Simulation summary

* CH₂CHCH₂-precovered (5.2 nm⁻²), Si-terminated NiSi₂(111) with adsorbed SiH₃CH₃, 1.15 nm² surface supercell: RPBE//rev-vdW-DF2 (remark: the same calculation in rev-vdW-DF2 missed its lab check on clean surfaces; the surface itself rearranges; the layer has a lower arrangement that the search missed; the search may have missed a lower arrangement of the layer) adsorption energy (negative if bound) 0.14 eV, change in adsorption energy from the clean surface (positive if weaker) 0.00 eV
* Cl2 adsorbed on α-cristobalite SiO2(101) with 4.9 F per nm², coverage 0.61 per nm², intact: rev-vdW-DF2//r2SCAN+rVV10 (remark: not checked against measurements) adsorption energy (negative if bound) -0.22 eV